Computed values

According to LAK on r²SCAN geometries, 3C-SiC (F-43m) with Cd on 6.25% of the Si sites (3.0×10²¹ cm⁻³) (periodic array of neutral dopants, at the undoped r2SCAN lattice, no spin-orbit coupling) (remark: not checked against measurements; its carriers are neither clearly free nor bound; the valence band edge is ill-defined) has a calculated ⟨EIB⟩ − EV of the lowest minority-spin gap impurity band of 0.41 eV, a calculated E_min(IB, minority spin) − E_VBM for the lowest in-gap impurity band of 0.24 eV, a calculated upper band edge of the lowest minority-channel dopant band within the bandgap, referenced to the VBM of 0.96 eV, a filling of the lowest minority-spin impurity-derived band between the VBM and CBM of 90 %, a Cd character of the lowest minority spin in-gap impurity band of 22 % and a projected weight on the cadmium dopant's neighbours of the lowest minority-spin impurity band in the band gap of 44 %.